{"compound": "ZnGaInO₄", "space_group": "P2/m", "system": "defect pair of a Zn-site vacancy and N incorporated on the O sublattice, Ga and Zn ordered in rows, charge -2, spin 1/2, on the O site with 2 Ga and 2 Zn at a mean 2.03 Å, about Cs symmetry, nucleus: Zn with 1 N at 1.95 Å and 4 O at 2.00 to 2.15 Å, 1.95 Å from the atom with the most spin", "method": "r²SCAN on HSE06 geometries", "zinc-67 nuclear quadrupole coupling constant (NQCC) [MHz]": -17.5, "spin-up minus spin-down electron count in the atom's Voronoi cell [electrons]": 0.003}
{"compound": "gas-phase reaction Si(NH2)(NMe2)3 → Si(NH2)(NMe2)2 + NMe2", "method": "CCSD(T)//PBE0-D3(BJ)", "remark": "not checked against measurements", "DH_298 (bond dissociation enthalpy) [kJ/mol]": 417.6}
{"compound": "cubic BN", "system": "F incorporated on the N sublattice, chemical potentials referenced to the elemental phases", "method": "HSE06 hybrid DFT", "remark": "not checked against measurements", "formation energy with the Fermi level at midgap [eV]": 3.87, "most stable charge state with the Fermi level at midgap [e]": 2, "defect formation energy at the valence band maximum (q = +2) [eV]": -1.92, "defect formation energy at the valence band maximum (q = +1) [eV]": 1.94, "defect formation energy at the valence band maximum (q = 0) [eV]": 6.70}
{"compound": "bcc Mo(110) / 29 O atoms per nm² / hcp Ru(0001) junction", "system": "stack given from the bottom upwards, 14:15 matched surface cells, coherency strain up to 1.4%, azimuthal misorientation 11° between successive crystals' close-packed rows", "method": "r2SCAN meta-GGA", "remark": "an idealized interface; a lower structure may exist", "mean Bader net charge q of the O atoms in the interfacial layer [e]": -1.11, "min. O-Mo interatomic distance, d_min [Å]": 1.87, "min. O-Ru interatomic distance, d_min [Å]": 2.07}
{"compound": "Ag₂SrSi₂", "space_group": "I4/mmm", "method": "r²SCAN + Boltzmann transport", "remark": "this method missed its lab check", "electron-phonon resistivity at 373 K along [100] [uOhm cm]": 15.5, "phonon-limited electrical resistivity along c at 373 K [uOhm cm]": 9.88, "phonon-limited electrical resistivity at 373 K, averaged over directions [uOhm cm]": 13.0}
{"compound": "Pb₄Pt", "space_group": "P4/nbm", "system": "geometry optimized at the r²SCAN level", "method": "r²SCAN + SOC", "a-axis ρ₀λ figure of merit in the constant-mean-free-path approximation [×10⁻¹⁶ Ω m²]": 22.8, "c-axis ρ₀λ figure of merit in the constant-mean-free-path approximation [×10⁻¹⁶ Ω m²]": 18.1, "resistivity × mean free path (constant MFP, based on direction-averaged conductivity) [×10⁻¹⁶ Ω m²]": 21.0}
{"compound": "P42/nmc tetragonal HfO₂, Cr on 18.8% of cation sites, compensating O vacancies on 4.69% of O sites", "system": "relaxed lattice parameters and positions (zero stress), one Hf₂₆Cr₆O₆₁ SQS, no configurational averaging", "method": "r²SCAN+rVV10", "remark": "the tetragonal cell is distorted, and is tetragonal only on average", "average effective coordination number of Cr": 5.4, "d_mean(Cr), bond length [Å]": 1.997, "average effective coordination number of Hf": 6.6, "d_mean(Hf), bond length [Å]": 2.127, "average effective coordination number of O": 3.3, "d_mean(O), bond length [Å]": 2.103}
{"compound": "[InCl(OH)(H₂O)₄]+ in aqueous media", "system": "singlet with an octahedral ligand arrangement", "method": "B3LYP-D4/C-PCM with no outer waters", "largest harmonic wavenumber [cm-1]": 3806}
{"compound": "Si vacancy near the SiO₂/Si₀.₇₅Ge₀.₂₅(001) interface (Si₀.₇₅Ge₀.₂₅ strained to Si)", "system": "4.8 Å into the Si0.75Ge0.25 from interface 2, at a site bonded to 1 Ge + 3 Si, Fermi level at the VBM of Si0.75Ge0.25, against Si", "method": "HISS", "remark": "one site in one model; a nearby site is lower; a lower state of another sort isn't counted; includes a wider rearrangement of the stack; not checked against measurements", "formation energy of the -2 charge state [eV]": 5.94}
{"compound": "polar orthorhombic (space group No. 29) Hf₀.₅Zr₀.₅O₂ with Sn on 6.25% of cation sites and uncompensated V_O on 3.12% of the O sublattice", "system": "stress-free, one SQS (Hf₁₅Zr₁₅Sn₂O₆₂), homogeneous switching, polar layers become spacers and spacers become polar", "method": "r²SCAN+rVV10", "remark": "this method missed its lab check; real films switch at far lower fields", "intrinsic coercive field for forward switching, from the steepest slope of the energy path [MV/cm]": 11.6, "intrinsic coercive field from the maximum slope of the switching path, backward [MV/cm]": 7.0}
{"compound": "TiSi2", "space_group": "Fddd", "system": "interstitial Cl, Cl takes a site of Si and pushes that atom out, under 1 bar each of HCl and H2, if no compound forms", "method": "PBEsol on rescaled r²SCAN geometries", "remark": "not checked against measurements", "log10 of the chlorine solubility (atoms per host atom) at 100 °C": -65.4, "log10 of the chlorine solubility (atoms per host atom) at 400 °C": -38.5, "log10 of the chlorine solubility (atoms per host atom) at 800 °C": -25.9}
{"compound": "amorphous HfO₂ surface bearing 6.7 OH groups per nm²", "system": "(benzene)(1,3-cyclohexadiene)ruthenium adsorbed, surface cell area 1.19 nm²", "method": "r²SCAN+rVV10", "remark": "not checked against measurements; one patch of a glass that a learned potential made", "molecular E_ads, negative for exothermic adsorption [eV]": -1.24}
{"compound": "amorphous mixed oxide of indium, gallium and zinc in the atomic proportions 1:1:4", "system": "O atom (bonded to 1 In, 1 Ga and 1 Zn; 3.33 Å from the defect) at interstitial H (charge +1; as a hydroxyl; nearest metals Ga at 2.5 Å, Zn at 2.5 Å, Zn at 2.6 Å, Zn at 2.7 Å and In at 2.8 Å)", "method": "LAK on r²SCAN geometries", "remark": "such values missed their lab check; a learned potential made the glass", "¹⁷O NMR quadrupolar coupling parameter C_Q [MHz]": 4.53}
{"compound": "oxygen atom transfer between MoO₂I₂ and CO to give MoOI₂ and CO₂ in the gas phase", "method": "PW6B95-D3(BJ) on a saddle from the learned potential OrbMol-v2", "remark": "not checked against measurements; DFT didn't confirm this saddle", "transition-state electronic energy relative to the separated reactants (triplet path) [kJ/mol]": 229.0}
{"compound": "Sc_Ti at the 180° (100) domain wall in tetragonal PbTiO₃", "system": "a and b fixed to the SrTiO₃ lattice, q = -1, defect site (0.5, 0.5, 0.5) in the paraelectric reference cell, 65 Å² of wall per defect, wall kept planar as it moves", "method": "r²SCAN on r²SCAN+rVV10 geometries", "remark": "not checked against measurements", "clean-wall barrier for an equal wall area [eV]": 0.331}
{"compound": "elementary step SiH₃OC(CH₃)(CHC(CH₃)(O))* → SiH₂OC(CH₃)(CHC(CH₃)(O))* + H* over the Si-terminated CoSi₂(111) slab", "method": "optB88-vdW//rev-vdW-DF2", "remark": "the same calculation in rev-vdW-DF2 missed its lab check; a lower, chelated state may have been missed; the saddle is mainly another motion than the bond's breaking", "forward barrier E_a,fwd, referenced to the adsorbed reactant [eV]": 0.32}